DFT results

Slack's formula on r2SCAN's elastic constants run on rhodium trifluoride (RhF₃) (#167) finished: lattice thermal conductivity at 300 K by Slack's formula = 5.0 W/(m K)
r2SCAN run on strontium palladium carbide (Sr₂PdC₃) (#123) finished: density = 5.12 g/cm³, energy above competing phases = 170 meV/atom, cohesive energy = 5.20 eV/atom, states at Fermi level = 0.23 per eV per atom
r2SCAN with spin-orbit coupling run on bismuth palladium selenide (Bi₄PdSe₆) (#166) finished: band gap by r2SCAN with spin-orbit coupling = 0.26 eV
an independent-particle absorption spectrum (r2SCAN+rVV10, shifted to HSE06's gap) run on Ca2PCl (R-3m) finished: birefringence at 589 nm = 0.128, refractive index at 589 nm = 2.50, computed height of the onset of absorption above the band gap = 0.33 eV
r2SCAN run on HgSn₇ intermetallic (#191) finished: net moment = 0.00 μB per atom
r2SCAN+rVV10 run on cesium gold fluoride (Cs₂AuF) (#47) finished: change of the mean refractive index with pressure = 46.94 10⁻³ per GPa, largest stress-optic coefficient = 44.15 per TPa, largest acousto-optic figure of merit for longitudinal sound = 141.2 10⁻¹⁵ s³/kg, largest Brillouin figure n⁷p²/ρv = 481.2 10⁻⁹ m² s/kg
r2SCAN+rVV10 run on potassium copper selenide (KCu₈Se₈) (#164) finished: least plasma energy over polarisations = 1.05 eV, share of sunlight that a flat surface absorbs = 54 %, plasmonic quality −ε1/ε2 at 633 nm = 0.00, reflectance at 633 nm = 30 %, transmittance of daylight through a film 10 nm thick = 67 %, contrast of the reflectance between polarisations at 633 nm = 7 points
r2SCAN run on ordered Ta₀.₅Nb₀.₅SeCl (#31) finished: density = 6.33 g/cm³, energy above competing phases = 51 meV/atom, cohesive energy = 4.86 eV/atom
r2SCAN run on yttrium scandium antimonide (YScSb₂) (#166) finished: net moment = 0.00 μB per atom
r2SCAN+rVV10 run on Li2HfI6 (R-3) finished: net moment = 0.00 μB per atom
r2SCAN run on nickel cobalt tungsten oxide (Ni₂CoWO₆) (#146) finished: density = 7.39 g/cm³, energy above competing phases = 69 meV/atom, cohesive energy = 5.50 eV/atom
HSE06 run on barium bismuth oxide (Ba₂Bi₂O₅) (#55) finished: computed band gap = 1.70 eV
HSE06 run on gallium rhodium oxide (GaRhO₃) (#148) finished: computed least direct gap = 3.39 eV
HSE06 run on Mg₃GeS₄ (#160) finished: energy of formation = -1.21 eV per atom
r2SCAN run on CaLa2AlN (P4/mmm) finished: computed band gap = 0.00 eV
r2SCAN run on sodium platinum phosphide (NaPtP) (#198) finished: resistivity at 300 K = 46.8 μΩ cm